DFT results

formula	space group	theory	elastic shear modulus [GPa]	elastic modulus (E) [GPa]
CsRbNi12In14	P-3m1	r2SCAN+rVV10	33	81
Li14N13Zn12	P1, no. 1	r2SCAN meta-GGA	91	218
Cu2Ir3Pt19Si12	P-42m, no. 111	r2SCAN meta-GGA	77	207
CTaTi	P-1, no. 2	r2SCAN meta-GGA	119	298
AlNbO4	I41md	r2SCAN meta-GGA	118	302
Mo2O5	Pmmn, no. 59	r2SCAN+U	46	122
MoNa2O3	P-1, no. 2	r2SCAN+U	60	150
NiP20Si10W5	Cmc2_1, no. 36	r2SCAN+rVV10	53	131
GeLa2S	R-3m, no. 166	r2SCAN+rVV10	37	93
Ba2CdPSb	Cmc2_1, no. 36	r2SCAN+rVV10	21	51
Be2GaGeN5Si	C222, no. 21	r2SCAN meta-GGA	154	374
KSc2Te2Th	P4/mmm, no. 123	r2SCAN meta-GGA	27	66
Ba2Ac2GeS3	Pmma	r2SCAN+rVV10	32	79
zinc-blende BeSe	F-43m	r2SCAN+rVV10	57	139
STe3Ti2	Pm, no. 6	r2SCAN+rVV10	19	47
CdGeIn2N4	Pmn2_1, no. 31	r2SCAN+rVV10	63	167
CmSiO4	I4_1/amd, no. 141	r2SCAN meta-GGA	60	158
Ca4I12LiNaRb2	C2/m, no. 12	r2SCAN+rVV10	6	16
ZrGaAl2	P4/mmm	r2SCAN meta-GGA	57	145
IrLaRuSi2	P4/nmm, no. 129	r2SCAN meta-GGA	52.7	143
AcLa3O13Si4	P-1, no. 2	r2SCAN meta-GGA	41	106
GeLi2Mg2Te	R-3m, no. 166	r2SCAN+rVV10	33	79
CaO4U	Cmmm, no. 65	r2SCAN meta-GGA	48	126
GeHMg7O32V15	P1, no. 1	r2SCAN+U	65	172
Hf4Tl3C2	P-6m2	r2SCAN meta-GGA	72	179
Ga5NiSc	P4/mmm, no. 123	r2SCAN meta-GGA	48	124
O3Ta2	P4/mmm, no. 123	r2SCAN meta-GGA	83	221
Cs2Te2Zn	Pccm, no. 49	r2SCAN+rVV10	5	13
B2InO6Tl	R-3, no. 148	r2SCAN+rVV10	61	163
SrNiO3	Pnma	r2SCAN+rVV10	52	134
Co2MnNbSb2	I-42d, no. 122	r2SCAN meta-GGA	72	184
LiPt4Sn7	P-43m	r2SCAN meta-GGA	35	93